* AgCu$_{5}$I$_{6}$ (space group Pm, #6): SevenNet-l3i5 (machine-learned potential) cell volume per atom 29.1 Å3/atom
* copper(II) chloride (space group Fm$\bar{3}$m, #225): LDA (remark: doubtful: the reference from which the result counts may be unsound) total-energy difference E − E_P21/c 339.2 meV atom⁻¹
* HfIrSi (space group P$\bar{6}$2m, #189): PBEsol min. optical phonon freq. at Γ (imag. as negative) 59.32 cm-1
* Ta$_{2}$NbVO$_{10}$ (space group Pm, #6): PBE average electron effective mass 0.67 m0